{"compound": "non-crystalline In36.2Sn3.1O60.6", "method": "r2SCAN+rVV10", "remark": "a learned potential made the glass", "harmonic c_V at 500 K [J g⁻¹ K⁻¹]": 0.414, "harmonic c_V at 600 K [J g⁻¹ K⁻¹]": 0.425}
{"compound": "amorphous Ge30Te50S20", "method": "r2SCAN+rVV10", "remark": "a learned potential made the glass", "harmonic c_V at 100 K [J g⁻¹ K⁻¹]": 0.192, "harmonic c_V at 150 K [J g⁻¹ K⁻¹]": 0.225, "harmonic c_V at 200 K [J g⁻¹ K⁻¹]": 0.242, "harmonic c_V at 250 K [J g⁻¹ K⁻¹]": 0.251, "harmonic c_V at 300 K [J g⁻¹ K⁻¹]": 0.257, "harmonic c_V at 400 K [J g⁻¹ K⁻¹]": 0.263}
{"compound": "non-crystalline In31.4Al4.3Sn3.5O60.7", "method": "r2SCAN+rVV10", "remark": "a learned potential made the glass", "harmonic c_V at 100 K [J g⁻¹ K⁻¹]": 0.166, "harmonic c_V at 150 K [J g⁻¹ K⁻¹]": 0.243, "harmonic c_V at 200 K [J g⁻¹ K⁻¹]": 0.303, "harmonic c_V at 250 K [J g⁻¹ K⁻¹]": 0.347, "harmonic c_V at 300 K [J g⁻¹ K⁻¹]": 0.378, "harmonic c_V at 400 K [J g⁻¹ K⁻¹]": 0.418}
{"compound": "non-crystalline arsenic-tellurium (24 at.% As and 76 at.% Te)", "method": "r2SCAN+rVV10", "remark": "a learned potential made the glass", "harmonic c_V at 100 K [J g⁻¹ K⁻¹]": 0.178, "harmonic c_V at 150 K [J g⁻¹ K⁻¹]": 0.197, "harmonic c_V at 200 K [J g⁻¹ K⁻¹]": 0.205, "harmonic c_V at 250 K [J g⁻¹ K⁻¹]": 0.209, "harmonic c_V at 300 K [J g⁻¹ K⁻¹]": 0.211, "harmonic c_V at 400 K [J g⁻¹ K⁻¹]": 0.214}